intermetallic BaIn3Bi4 in C2/m was studied in r2SCAN+rVV10, where its EFG V_zz (Ba) equals -3.36 ×10²¹ V/m², its asymmetry parameter of the electric field gradient at Ba equals 0.45, its abs(C_Q) for Ba equals 19.2 MHz and its highest pure quadrupole resonance frequency of barium equals 9.91 MHz.
Within DFT-r2SCAN, La3NiSi2 (lanthanum nickel silicide) in Pnma is found to have an EFG V_zz (Ni) of 7.98 ×10²¹ V/m², an asymmetry parameter of the electric field gradient at Ni of 0.44, an abs(C_Q) for Ni of 31.2 MHz and a highest pure quadrupole resonance frequency of nickel of 16.1 MHz.
BaPdF6 (barium palladium fluoride) in R-3m was studied in DFT-r2SCAN, where its EFG V_zz (Ba) equals 0.65 ×10²¹ V/m², its asymmetry parameter of the electric field gradient at Ba equals 0.00, its abs(C_Q) for Ba equals 3.70 MHz, its highest pure quadrupole resonance frequency of barium equals 1.85 MHz, its EFG V_zz (F) equals 21.6 ×10²¹ V/m² and its asymmetry parameter of the electric field gradient at F equals 0.18.
La6As2TeSe3 in C2/m was studied in r2SCAN+rVV10, where its EFG V_zz (As) equals 0.88 ×10²¹ V/m², its asymmetry parameter of the electric field gradient at As equals 0.00, its abs(C_Q) for As equals 6.63 MHz, its highest pure quadrupole resonance frequency of arsenic equals 3.31 MHz, its EFG V_zz (Te) equals 1.12 ×10²¹ V/m² and its asymmetry parameter of the electric field gradient at Te equals 0.09.
intermetallic Ta4W3Rh in Pmmm was studied in DFT-r2SCAN, where its EFG V_zz (Rh) equals 7.59 ×10²¹ V/m² and its asymmetry parameter of the electric field gradient at Rh equals 0.27.
Cs3AmSb2O6 in P-3m1 was studied in DFT-r2SCAN, where its EFG V_zz (Sb) equals -28.5 ×10²¹ V/m², its asymmetry parameter of the electric field gradient at Sb equals 0.00, its abs(C_Q) for Sb equals 374 MHz, its highest pure quadrupole resonance frequency of antimony equals 112 MHz, its EFG V_zz (O) equals 8.33 ×10²¹ V/m² and its asymmetry parameter of the electric field gradient at O equals 0.02.
Within r2SCAN+U, Cu5Cr2O2(PO4)4 in C2/m is found to have an EFG V_zz (Cr) of -3.42 ×10²¹ V/m², an asymmetry parameter of the electric field gradient at Cr of 0.59, an abs(C_Q) for Cr of 12.4 MHz and a highest pure quadrupole resonance frequency of chromium of 6.56 MHz.
ZnMnN (zinc manganese nitride) in Cm was studied in DFT-r2SCAN, where its EFG V_zz (Zn) equals -10.1 ×10²¹ V/m², its asymmetry parameter of the electric field gradient at Zn equals 0.09, its abs(C_Q) for Zn equals 29.9 MHz, its highest pure quadrupole resonance frequency of zinc equals 8.96 MHz, its EFG V_zz (Mn) equals -3.11 ×10²¹ V/m² and its asymmetry parameter of the electric field gradient at Mn equals 0.35.